We ran rev-vdW-DF2 on the reaction Al(N(CH3)2)3* → Al(N(CH3)2)2* + N(CH3)2* on Al/Sc-terminated Al3Sc(111) precovered with 2.0 acac per nm² (2.03 nm² cell, acac: acetylacetonate) (remark: this method missed its lab check on clean surfaces' barriers; the layer rearranges into a higher form than its reference, and a lower one may exist) and found that its activation energy from the adsorbed reactant is 0.76 eV.
When the aqueous cleavage of the Ge-Ge bond of GeH3-GeH3 (a cluster model of germanium) by HF2⁻ with NH4⁺ (3 additional explicit water molecules, 1 M preassociated etchant, direct pathway without an adduct, not the lowest pathway found) is calculated with ωB97M-V/C-PCM//B3LYP-D4 (remark: this method missed its lab check; rough, as a constrained structure stands in for a saddle; ωB97M-V's barriers for Ge and SiGe are far above those from measured etch rates), the overall free-energy barrier ΔG‡ (25 °C, largest climb from the reactants or any earlier minimum) is 159.3 kJ/mol.
When the reaction IrCl(CO)3* → IrCl(CO)2* + CO* on Si-terminated IrSi(011) (axes b < a < c) precovered with 7.6 CH3 per nm² (1.57 nm² surface supercell) is calculated with harmonic transition-state theory on r²SCAN+rVV10//rev-vdW-DF2 (remark: the same calculation in rev-vdW-DF2 missed its lab check on clean surfaces' barriers; the layer rearranges into a higher form than its reference, and a lower one may exist; any barrier to entering the layer is left out; may be too fast, as any rise to the separated fragments isn't counted), the log₁₀ of the reaction probability per gas-surface collision at 300 °C, without blocking by the layer is -6.2.
When the recoil ejection of N from the surface of free monolayer of h-BN (kick 25° from the outward normal at a random open azimuth to the N atom, which has 3 N-B bonds to the surface and is outermost, 4.06 nm² cell at 0 K) is calculated with HSE06 on r²SCAN geometries (remark: not checked against measurements), the ΔE for removal of neutral N to infinity (all atoms frozen) is 13.44 eV.
When Al-site Hf adjacent to the Al vacancy in sapphire (aluminum(III) oxide) (charge -2, atom: O with 3 Al at 1.75 to 1.84 Å, 2.1 Å from the defect) is calculated with PBEsol ΔSCF on r²SCAN geometries (remark: such values missed their lab check), the O 1s core-level shift relative to the perfect crystal is -1.65 eV.
We ran DD-PBE0 on HSE06 geometries on Hf-site La adjacent to Hf-site Si in monoclinic hafnium(IV) oxide (P21/c, no. 14) (charge 0, spin 1/2, about C1 symmetry, nucleus: La with 7 O at 2.22 to 2.60 Å, part of the defect, 4.41 Å from the atom with the most spin) (remark: a lower, rearranged state exists; the isotropic part lacks core polarization) and found that its ¹³⁹La isotropic hyperfine coupling constant is 36.5 MHz and its ¹³⁹La dipolar hyperfine term A_dip (A∥ = A_iso + 2A_dip) is 9.82 MHz.
When gaseous TePhCl (name: chloro(phenyl)tellurium) is calculated with CCSD(T)//ωB97X-D3(BJ) (remark: not checked against measurements), the vertical IP is 8.21 eV, the adiabatic IE is 7.97 eV, the VEA is 0.65 eV, the adiabatic electron affinity E_ea is 1.65 eV and the vertical detachment energy (VDE) of the anion is 2.59 eV.
We ran rev-vdW-DF2//r²SCAN+rVV10 on the removal of one surface atom as GeCl2(g) on Ge(111) with top-site H termination (one H per top Ge atom) and 4.8 Cl per nm² substituted for H (surface unit cell of 1.25 nm²) (remark: not checked against measurements; an upper bound) and found that its lowest-energy removal cost among the sites examined, any ligands taken off the surface is 2.89 eV.
When an isolated pair of neutral Ta and Hg atoms (lowest electronic state found) is calculated with scalar-relativistic r²SCAN, the highest occupied molecular orbital energy at a separation of 1.6 Å is -4.18 eV, the highest occupied molecular orbital energy at a separation of 1.8 Å is -3.86 eV, the highest occupied molecular orbital energy at a separation of 2 Å is -3.57 eV, the highest occupied molecular orbital energy at a separation of 2.2 Å is -3.42 eV, the highest occupied molecular orbital energy at a separation of 2.4 Å is -3.34 eV and the highest occupied molecular orbital energy at a separation of 2.6 Å is -3.28 eV.
When an ordered alloy with Sn substituting for 1 of 8 In atoms in InP (indium monophosphide) (F-43m, no. 216) (charge-neutral In7SnP8 cell with F-43m symmetry, under [111] uniaxial tensile stress, remaining stresses zero) is calculated with r²SCAN, the deformation energy ΔE at 15% strain in tension is 138.1 meV per atom, the deformation energy ΔE at 17.5% strain in tension is 181.0 meV per atom, the deformation energy ΔE at 18.8% strain in tension is 202.7 meV per atom and the deformation energy ΔE at 20% strain in tension is 223.9 meV per atom.
We ran r²SCAN on cubic CoAl (cobalt monoaluminide) (Pm-3m, no. 221) (relaxed [111] tensile loading at a fixed hydrostatic pressure of −2 GPa, stress and strain measured from equilibrium at that pressure) (remark: run without spin, though a magnetic state lies lower at the highest stress) and found that its ε_trans along [1-10] at ε_axial = +30% is -5.2 % and its ε_trans along [1-10] at ε_axial = +32.5% is -5.6 %.
We ran HSE on an O atom (bonded to 1 Si at 1.62 Å and 1 Al at 1.69 Å with an angle of 133°; bonded to the added Al; 0.1 Å into the amorphous SiO2 from the Si0.75Ge0.25/SiO2 interface at the channel's lower face) at a Si dangling bond (backed by two Ge and one O) with Al in place of the Si (charge 0; 0.7 Å into the Si0.75Ge0.25 from the Si0.75Ge0.25/SiO2 interface at the channel's lower face) in a stack of HfO2/SiO2 gate stack on Si0.75Ge0.25(001) biaxially strained to Si (remark: one small model of the interface; the alloy is an ordered stand-in) and found that its ground-state IAO charge of O is -0.92 e.